- cleavage of the Mo–O bond by aqueous H2PO4⁻ in the MoO2(OH)-OMoO2OH cluster model of MoO3, explicit solvation by 3 further H2O, 1 mol dm⁻³ etchant, mechanism in which the metal first coordinates the new ligand: ωB97M-V/SMD//B3LYP-D4 (remark: this method missed its lab check; the metal has fewer neighbors than in many solids, so may react far more easily than its film; the metal may hold too few waters; ωB97M-V's barriers on metals are below measured ones; forms with a further bridge, which can be much lower, were left out) Gibbs energy barrier at 25 °C (largest rise from the reactants or any minimum reached first) 31.7 kJ/mol, log10 of the Eyring rate per bond in s⁻¹ (25 °C, 1 mol/L of etchant) 7.2
- HfO2 in Pca2_1, No. 29, (Sc_Hf–C_O) defect complex, charge state 0, total spin 1/2, O site with CN = 3 (avg. O–Hf 2.10 Å), point group ≈ C1: r2SCAN on HSE06 geometries (remark: this charge is never the stable one; the electron may be partly the host's own) net spin on all the C atoms 0.61 electrons, net spin on all the Hf atoms 0.13 electrons, net spin on all the O atoms 0.24 electrons, net spin on all the Sc atoms 0.01 electrons
- cubic Sc2O3 in Ia-3, Co on Sc's site, on the 8a site with 6 O neighbours at a mean 2.12 Å: r2SCAN with HSE06 band edges (remark: a further charge may be stable; this method missed its lab check) highest stable charge 2 e, lowest stable charge -2 e
- α-cristobalite SiO2(101) with 4.9 single silanols per nm², band of the O-H stretch of weakly hydrogen-bonded OH bonded to Si (the higher in wavenumber of 2 such; 2 modes per cell) at the reacting site before the step O-SiMe3* + HfCl4 → O-HfCl3* + SiMe3Cl (earlier: SiMe3(NMe2) binds at O-H and loses NMe2 as HNMe2), 1.6 nm² cell: PBEsol (remark: such values missed their lab check in r2SCAN+rVV10) harmonic wavenumber (intensity-weighted mean) 3574 cm-1
- H-decorated O vacancy near the interface of amorphous HfO2 on amorphous SiO2, 2.0 Å deep in a-HfO2, measured from interface 1: TASK (remark: one site in one model; one charge is only metastable; the glass itself may hold the carrier; the passivant doesn't stay bonded at the defect; a nearby site is lower; a lower state of another sort isn't counted; the same calculation in HSE06 missed its lab check) transition level above valence band of amorphous HfO2 (+2/+1) -0.03 eV
- As-doped layered hexagonal Al0.75Sc0.25N, held flat, with As on 2.08% of anion sites, cell and ions relaxed to zero stress, single Al36Sc12N47As SQS cell: r²SCAN (remark: not checked against measurements) lattice constant a 3.408 Å, lattice constant c 4.323 Å
- Si(NH2)F2-NHSiH3 + N(CH3)4⁺/OH⁻ reaction in water (Si–N cleavage, silicon nitride cluster model), with 3 extra water molecules treated explicitly, 1 mol L⁻¹ preassembled etchant, via an associative pathway: r2SCAN-D4/SMD//B3LYP-D4 (remark: this method missed its lab check; the vibrations don't confirm a saddle) Gibbs energy of the first transition state relative to the separated reactants (Si-O forms and H transfer, 25 °C) 36.0 kJ/mol
- bond-breaking step that turns adsorbed C2H5 into adsorbed CH3CH plus hydrogen adatom on Hf/N-terminated HfN(100): optB88-vdW//rev-vdW-DF2 (remark: the same calculation in rev-vdW-DF2 missed its lab check) activation barrier from the adsorbed reactant 1.41 eV